First-principles data

β-Si₃N₄(0001) surface with 6.0 NH₂ groups and 6.0 NH groups per nm², etch step (*N)2Si(OH)2 + HF(g) → (*N)SiF(OH)2 + *NH (HF breaking the Si-N back bond; once the site has reacted with 1 H2O; the site also has a dative bond to *NH2), 1.50 nm² supercell by r²SCAN+rVV10 (remark: this method missed its lab check on barriers; a higher saddle may lie on the way; a lower path may exist; includes the relief of any strain from the step before) => E_a (from the adsorbed state) 1.23 eV, transition-state energy relative to the separated reactants 0.38 eV
otherwise clean InN(10-10), reaction CH3* + H* → CH4(g) (recombinative desorption) at two bonded surface atoms (In-CH3 and N-H), 1.61 nm² cell by r²SCAN+rVV10 (remark: this method missed its lab check on barriers) => forward activation energy 2.36 eV, energy barrier of the reverse surface reaction, from adsorbed products 1.02 eV
Ge(111) with one H bonded to every outermost Ge atom, etch step (*Ge)3Ge(NH2) + HCl(g) → (*Ge)2GeCl(NH2) + *GeH (HCl breaking the Ge-Ge back bond), surface unit cell of 1.25 nm² by ωB97M-V//r²SCAN+rVV10 (remark: r2SCAN+rVV10 missed its lab check on barriers; a higher saddle may lie on the way) => E_a from the adsorbed state 2.16 eV, transition-state energy relative to the separated reactants 1.53 eV, E_b,rev 1.29 eV
β-Ga₂O₃(010) slab with a fluorinated surface holding 11.6 F per nm², ligand transfer F* + TiCl4 → Cl* + TiFCl3, which hands Cl to a top Ga atom (originally bonded to 3 F and 2 O; already with 2 Cl in place of as many F), surface unit cell of 1.37 nm² by RPBE//r²SCAN+rVV10 (remark: r2SCAN+rVV10 missed its lab check on barriers; no saddle was found; the ligand ends on another atom; the surface is metastable, as it has a lower form) => E_a from the adsorbed state -0.60 eV
Si₀.₅Ge₀.₅(100)(2×1) with two H per dimer (one on each atom), etch step (*Si)Ge(OH)3 + H2O(g) → *SiH + Ge(OH)4(g) (H2O breaking the last Ge-Si back bond; once the site has reacted with 2 H2O), at the germanium atom originally bound to oxygen at 1.78, 1.79 and 1.80 Å and to silicon at 2.39 Å, with the 2.39 Å bond being cleaved, 1.22 nm² slab model by HSE06-D3(BJ)//r²SCAN+rVV10 (remark: r2SCAN+rVV10 missed its lab check on barriers; a lower path may exist; one random arrangement of the alloy) => E_a (from the adsorbed state) 1.99 eV, transition-state energy relative to the separated reactants 1.55 eV
hydrogen-terminated silicon (111) with one Si-H bond per top-layer atom, etch step Br2(g) → Br (on a further Si) + Br (on a further Si), with the surface's Si-Si parted, and Si-H formed (the first reaction of Br2 near the Ge-Si back bond of (*Si)GeBr3), 1.15 nm² supercell by RPBE//r²SCAN+rVV10 (remark: r2SCAN+rVV10 missed its lab check on barriers; another bond may react more easily) => E_a (from the adsorbed state) 1.02 eV, transition-state energy relative to the separated reactants 1.14 eV, E_a (reverse) 0.31 eV, ΔE‡_overall (maximum of E_j − E_i with state j after state i) 1.14 eV
SiO₂(101) (α-cristobalite, 4.9 single silanols/nm²), reaction Mg-O-H* + SiMe3(NMe2) → Mg-O-SiMe3* + HNMe2 (next cycle's ligand exchange; following O-H* + MgCp2 → O-Mg(C5H5)* + CpH and then O-Mg(C5H5)* + H2O → O-Mg(OH)* + CpH; the grafted Mg is bonded to two O and one OH of the surface), 1.63 nm² surface cell by rev-vdW-DF2//r²SCAN+rVV10 (remark: r2SCAN+rVV10 missed its lab check on barriers; a higher saddle may lie on the way; the reference surface relaxed to a lower form; the saddle covers only part of the step; the starting fragment isn't quite the equation's) => activation energy E_a measured from the adsorbed state 0.62 eV, transition-state energy relative to the separated reactants -0.38 eV
hexagonal wurtzite ZnO(0001) surface hydroxylated with 5.6 bridge-bonded OH per nm², reaction O-SnMe(NMe2)2* + H2O → O-SnMe(NMe2)(OH)* + HNMe2 (co-reactant's ligand exchange; following O-H* + SnMe(NMe2)3 → O-SnMe(NMe2)2* + HNMe2; the grafted Sn is bonded to one O and one OH of the surface), surface cell area 1.08 nm² by r²SCAN+rVV10 (remark: this method missed its lab check on barriers; a barrierless path may exist; a higher saddle may lie on the way; the polar slab has an unscreened field; the reference surface relaxed to a lower form; the surface rearranged as it relaxed) => E_a from an intermediate 1.15 eV, transition-state energy relative to the separated reactants -0.61 eV, backward barrier from an intermediate 0.83 eV
amorphous-phase GeO₂, reaction Ge-O + NH3 → Ge-NH2 + H-O of one molecule with one Ge-O bond, 3 typical bonds, averaged by r²SCAN+rVV10 (remark: barely checked against measurements; a learned potential made the glass; probably about 0.2 eV too low, to judge by coupled cluster on molecules; at some sites the attacked bond doesn't fully break; a higher saddle may lie on the way; includes the molecule's move from another atom, where it may react more easily; at some sites a higher saddle may lie on the way) => reaction barrier measured from the molecule's most stable state beside the bond 1.94 eV
hydroxylated α-Al₂O₃(0001) (15.3 bridging OH nm⁻²), reaction O-H* + (O)2GaMe* → (O)3Ga* + CH4 (later ligand exchange; following O-H* + GaMe3 → O-GaMe2* + CH4 and then O-H* + O-GaMe2* → (O)2GaMe* + CH4; the grafted Ga is bonded to two O and one OH of the surface), 1.37 nm² surface cell by r²SCAN+rVV10 (remark: this method missed its lab check on barriers) => activation energy E_a 1.61 eV, reverse energy barrier from the product state before desorption 1.24 eV
otherwise adsorbate-free InP(110) surface, reaction SH* → S* + H* (decomposition of an adsorbed fragment; the group's H moves to a surface P atom that is three or more bonds from its site, and its S atom bonds to a surface In atom that is two bonds from its site) at two bonded surface atoms (In-SH and P-H), surface cell area 1.47 nm² by r²SCAN+rVV10 (remark: this method missed its lab check on barriers) => energy barrier measured from the start of the path 0.56 eV, backward barrier from an intermediate 0.06 eV
otherwise H-covered diamond(110), reaction SiH3* → SiH2* + H* (decomposition of an adsorbed fragment; the group's H moves to a surface C atom that is bonded to its site) at two bonded surface atoms (C-SiH3 and bare C), 1.07 nm² surface cell by r²SCAN+rVV10 (remark: this method missed its lab check on barriers; the reference surface relaxed to a lower form) => activation energy E_a 1.01 eV, E_a (reverse) 1.10 eV
amorphous-phase Na₂Si₂O₅, reaction Na-O + NH3 → Na-NH2 + H-O of one molecule with one Na-O bond, at a representative 2.24 Å Na–O bond, with the attacked Na coordinated by 5 O, and the leaving O by 1 Si and 3 Na at 86°, 116° and 120° to that bond by PBE0-D3(BJ) on r²SCAN+rVV10 geometries (remark: barely checked against measurements; a learned potential made the glass; other bonds change too; probably about 0.2 eV too low, to judge by coupled cluster on molecules; the search is unsure in glasses with a metal; the attacked bond doesn't fully break; a higher saddle may lie on the way) => reaction barrier measured from the molecule's most stable state beside the bond 1.61 eV
InF₃(01-12), ligand transfer F* + HBr → Br* + HF, which hands Br to a top In atom (originally bonded to 6 F), surface unit cell of 1.17 nm² by r²SCAN+rVV10 (remark: this method missed its lab check on barriers) => E_a from the adsorbed state 0.12 eV, transition-state energy relative to the separated reactants -0.30 eV, transition-state energy relative to the adsorbed products 0.85 eV
MgO(100) clean surface, reaction Si2Cl6 → SiCl3* + SiCl3* (dissociative adsorption; SiCl3 = trichlorosilyl), surface cell area 1.41 nm² by ωB97M-V//r²SCAN+rVV10 (remark: r2SCAN+rVV10 missed its lab check on barriers) => energy barrier measured from the start of the path 0.72 eV, transition-state energy relative to the separated reactants 0.15 eV, reverse barrier (from the adsorbed state) 2.04 eV, overall barrier height, largest energy difference between any state and a later, higher one 0.72 eV
(0001)-oriented 4H-SiC in which every outermost silicon atom carries one hydrogen atom, etch step (*C)3Si• + CHF3(g) → (*C)3SiF + CHF2(g) (the dangling bond taking F from CHF3), 0.98 nm² supercell by HSE06-D3(BJ)//r²SCAN+rVV10 with a CCSD(T) cluster correction (remark: this method missed its lab check on barriers; on the hexagonally stacked one of this polytype's two terraces; semilocal DFT tends to lower or remove radicals' barriers) => E_a (from the adsorbed state) 1.42 eV, transition-state energy relative to the separated reactants 1.30 eV, backward activation energy E_a,b (adsorbed products as reference) 2.67 eV, ΔE_overall (maximum of later-state minus earlier-state energy, incl. desorption) 1.42 eV
clean GaP(001)-2×4 with heterodimers, reaction H2S(g) → SH* + H* (dissociative adsorption; SH goes to the Ga atom and H to the P atom) at the two atoms of one dimer (bare Ga and bare P), 2.36 nm² surface cell by RPBE//r²SCAN+rVV10 (remark: r2SCAN+rVV10 missed its lab check on barriers) => activation energy E_a measured from the adsorbed state 0.33 eV, transition-state energy relative to the separated reactants 0.14 eV, E_a (reverse) 0.96 eV
bare monoclinic HfO2(-111), ligand transfer O* + SOF2 → O-SOF* + F*, which hands F to a top Hf atom (originally bonded to 6 O), 1.31 nm² cell by rev-vdW-DF2//r²SCAN+rVV10 (remark: not checked against measurements) => E_a from the adsorbed state 0.01 eV, transition-state energy relative to the separated reactants -0.88 eV, E_b,rev 1.38 eV, maximum energy climb along the reaction path, from any state to a later one 0.01 eV
bare Ir(111), reaction Ti(NMe2)4 → Ti(NMe2)3* + NMe2* (dissociative adsorption), 1.02 nm² cell by rev-vdW-DF2//r²SCAN+rVV10 (remark: r2SCAN+rVV10 missed its lab check on barriers; crowded by its periodic images; the saddle may be that of another motion) => E_a from the adsorbed state 0.62 eV, transition-state energy relative to the separated reactants -2.22 eV, energy barrier of the reverse step 0.50 eV, overall barrier height, largest energy difference between any state and a later, higher one 0.62 eV
amorphous SiO₂ (OH/Si = 1/6, modeled as Si₃₆O₇₅H₆), reaction Si-O + CH3OH → Si-OCH3 + H-O of one molecule with one Si-O bond, via the lowest-energy TS located among the bonds studied by r²SCAN on r²SCAN+rVV10 geometries (remark: barely checked against measurements; the glass is a bond-switching model; probably about 0.2 eV too low, to judge by coupled cluster on molecules) => reaction barrier measured from the molecule's most stable state beside the bond 0.74 eV
AlN(10-10), with one F on each top Al and one H on each top N, etch step *Al + *NH2 + HF(g) → *Al-F + NH3(g) (HF turning NH2 into NH3; once the site has reacted with 1 HF), 0.93 nm² cell by r²SCAN+rVV10 (remark: not checked against measurements; a higher saddle may lie on the way; the saddle covers only a later part of the step) => E_a (from the adsorbed state) 0.11 eV, transition-state energy relative to the separated reactants -0.49 eV, ΔE_overall (maximum of later-state minus earlier-state energy, incl. desorption) 1.25 eV
GaAs(110) clean surface, reaction AlMe3 → AlMe2* + Me* (dissociative adsorption), surface cell area 1.35 nm² by RPBE//r²SCAN+rVV10 (remark: r2SCAN+rVV10 missed its lab check on barriers) => E_a from the adsorbed state 0.12 eV, transition-state energy relative to the separated reactants 0.11 eV, energy barrier of the reverse step 0.11 eV
β-phase ZrF₄(100), ligand transfer F* + B(CH3)3 → CH3* + BF(CH3)2, which hands CH3 to a top Zr atom (originally bonded to 6 F), surface unit cell of 1.54 nm² by RPBE//r²SCAN+rVV10 (remark: r2SCAN+rVV10 missed its lab check on barriers; a lower path may exist) => E_a from the adsorbed state 1.06 eV, transition-state energy relative to the separated reactants 1.37 eV, transition-state energy relative to the adsorbed products 0.21 eV, max_(i<j) (E_j − E_i) along the reaction path, including desorption 1.37 eV
amorphous Si2N2O with 1.7 NH2, 3.4 OH and 3.4 NH per nm², etch step (*NH)(*O)SiF2 + H2O(g) → (*NH)SiF2(OH) + *OH (H2O breaking the Si-O back bond; once the site has reacted with 1 HF), at the Si that starts bonded to F at 1.58, F at 1.60, O at 1.62 and N at 1.68 Å, whose 1.62 Å bond breaks, 1.18 nm² cell by HSE06-D3(BJ)//r²SCAN+rVV10 (remark: r2SCAN+rVV10 missed its lab check on barriers; a higher saddle may lie on the way; its edge-sharing tetrahedra may be unusually reactive; one patch of a glass that a learned potential made; one site of one small amorphous model; the surface is metastable, as it has a lower form) => E_a (from the adsorbed state) 1.88 eV